Within HSE06, In substituting for Hf near the a-HfO₂/a-InGaZnO₄ interface (1.5 Å from interface 1 in a-HfO₂, coordinated by 6 O) (remark: one site in one model) is found to have a net spin magnetic moment in charge state +1 of 0.00 μ_B, a nearest-neighbor distance of the In atom, to O, charge state +1 of 2.077 Å and a q_IAO(In), charge state +1 of 1.16 e.

Within HSE06, an oxygen vacancy (V_O) in the vicinity of the β-Ga₂O₃(2̄01)/amorphous SiO₂ interface (1.0 Å into the β-Ga2O3 from interface 1, at a site bonded to 3 Ga + 1 Si) (remark: one site in one model) is found to have a net spin magnetic moment in charge state 0 of 0.00 μ_B and a shortest Ga···Ga separation across the vacancy, charge state 0 of 3.23 Å.

Within HSE06, interstitial O atom in the vicinity of the a-ZrO₂/a-Al₂O₃ interface (within amorphous ZrO₂, 5.3 Å off interface 1, attached to 3 Zr in charge state q = +2, to 3 Zr in charge state q = -2) (remark: one site in one model; its depth differs with its charge) is found to have a net spin magnetic moment in charge state -1 of 1 μ_B, a nearest-neighbor distance of the O atom, to Zr, charge state -1 of 1.995 Å, a q_IAO(O), charge state -1 of -0.70 e and a peak single-atom spin from Hirshfeld population analysis, on O, in the -1 charge state of 0.71 μ_B.

C on O's site with added H near the interface of amorphous HfO2 on amorphous InGaZn4O7 (0.2 Å into the amorphous HfO2 from interface 1) was studied in HSE06 (remark: one site in one model; the passivant doesn't stay bonded at the defect), where its net spin magnetic moment in charge state +7 equals 0.00 μ_B.

Within HSE06, V_Ge near the SiO₂/Si₀.₅Ge₀.₅(001) interface with Si₀.₅Ge₀.₅ coherently strained to Si (9.0 angstroms inside the Si₀.₅Ge₀.₅ from interface 2, at a site with 2 Ge and 2 Si bonds) (remark: one site in one model) is found to have a net spin magnetic moment in charge state 0 of 0.00 μ_B and a shortest distance between neighbouring atoms across the vacancy, Si-Ge, charge state 0 of 2.82 Å.

gallium on the arsenic site near the interface of Al₂O₃ on cation-terminated In₀.₅Ga₀.₅As(001) ((2 Ga, 2 In)-coordinated site in In₀.₅Ga₀.₅As, d = 0.7 Å from interface 2, lower cation-terminated (001) face in contact with Al₂O₃) was studied in HSE06 (remark: one site in one model), where its net spin magnetic moment in charge state 0 equals 0.00 μ_B, its nearest-neighbor distance of the Ga atom, to O, charge state 0 equals 1.865 Å and its q_IAO(Ga), charge state 0 equals 0.63 e.

Within HSE06, a Si vacancy near the interface of nitrided SiO2 on Si0.75Ge0.25(110) strained to Si (8.5 angstroms inside the Si₀.₇₅Ge₀.₂₅ from interface 1, at a site with 3 Ge and 1 Si bonds) (remark: one site in one model) is found to have a net spin magnetic moment in charge state 0 of 0.00 μ_B and a shortest distance between neighbouring atoms across the vacancy, Si-Ge, charge state 0 of 2.87 Å.

Within HSE06, Zn substituting for Hf near the a-HfO₂/a-In₃GaZn₂O₈ interface (0.9 Å from interface 2 in a-HfO₂, coordinated by 8 O) (remark: one site in one model) is found to have a net spin magnetic moment in charge state +1 of 1 μ_B, a nearest-neighbor distance of the Zn atom, to O, charge state +1 of 1.994 Å, a q_IAO(Zn), charge state +1 of 1.51 e and a peak single-atom spin from Hirshfeld population analysis, on O, in the +1 charge state of 0.57 μ_B.

an As vacancy near the pseudomorphic Al₀.₂₅Ga₀.₇₅As/GaAs(001) interface (2.1 angstroms inside the Al₀.₂₅Ga₀.₇₅As from interface 1, at a site with 1 Al and 3 Ga bonds) was studied in HSE06 (remark: one site in one model), where its net spin magnetic moment in charge state +2 equals 1 μ_B, its shortest distance between neighbouring atoms across the vacancy, Al-Ga, charge state +2 equals 4.26 Å and its peak single-atom spin from Hirshfeld population analysis, on Al, in the +2 charge state equals 0.30 μ_B.

Within HSE06, V_Ga near the interface of Al₂O₃ on Ga-terminated GaAs(001) (9.0 Å into the GaAs from interface 2, the lower cation-terminated (001) face of GaAs against Al2O3, at a site bonded to 4 As) (remark: one site in one model) is found to have a net spin magnetic moment in charge state -3 of 0.00 μ_B and a shortest As···As separation across the vacancy, charge state -3 of 3.48 Å.

one F atom on free-standing graphene with a divacancy whose 4 rim atoms are replaced by O (at the transition state for permeation) was studied in rev-vdW-DF2 on r2SCAN+rVV10 geometries (remark: the spin state depends on the k-mesh), where its M_tot (spin) equals 0.34 μ_B.

Within HSE06, the H-decorated V_O near the interface between SiO₂ and the polar GaN surfaces (1.4 Å inside the a-SiO₂ layer, measured from interface 2 with the N-face (0001̄) of GaN) (remark: one site in one model; its depth differs with its charge) is found to have a net spin magnetic moment in charge state -1 of 0.00 μ_B, a nearest-neighbor distance of the H atom, to Si, charge state -1 of 1.482 Å and a q_IAO(H), charge state -1 of -0.17 e.